formula; space group; system; method; remark; result
HfAu₂Al; #194; (101̄0) surface plane, 3.8 Å slab; r2SCAN+SOC; -; work function 4.14 eV
TaNbSn; #107; (110) surface plane, 12.4 Å slab; r2SCAN+SOC; -; surface energy 1.69 J/m²
Zr₃WN₆; #36; neutral vacancy on the N sublattice (V_N) (site 3 of 4), simulation box of 40 atoms; DFT-HSE06; -; "calculated widest gap near the Fermi level 1.823 eV; calculated gap between filled and empty levels 0.000 eV"
γ′-TiCo₃; -; Li replacing Co (Li_Co), substitution level 1/24; PBEsol+DMFT; -; "largest lasting moment of a d shell in the paramagnet 0.427 μB; largest instantaneous moment of a d shell 1.623 μB"
Nb₆CP₂; #12; -; DFT-r2SCAN; -; "lattice constant a 10.44 Å; lattice constant b 3.349 Å; lattice constant c 7.826 Å; density 7.669 g/cm³; mean distance to the nearest neighbour 2.350 Å; β of the conventional cell 91.31 °"
Ba₂Mg₆In; #12; (100) surface plane, 21.2 Å slab; r2SCAN+D3(BJ); -; work function 2.61 eV
Ga₈Te₄SeS₃; #6; neutral interstitial H atom (Hᵢ), simulation box of 32 atoms; r2SCAN+D3(BJ); doubtful; calculated widest gap near the Fermi level 0.485 eV
MoO₃ (molybdenum(VI) oxide); #1; neutral vacancy on the O sublattice (V_O) (site 12 of 12), molybdenum-rich, 32 atoms/cell; DFT-PBEsol; -; formation energy -0.12 eV
Ag₂Cu; #129; -; DFT-PBEsol; -; density of states within about 0.2 eV of the Fermi level 0.280 states/eV per atom
Be₂Zn₃SSe₄; #44; -; DFT-PBEsol; -; formation energy -0.73 eV per atom
ScBiSb₂Se₆; -; neutral vacancy on the Se sublattice (V_Se) (site 6 of 6) in a sheet, simulation box of 20 atoms; r2SCAN+rVV10; doubtful; electron affinity 4.38 eV
MoWS₃; #6; -; DFT-PBEsol; -; calculated band gap 0.00 eV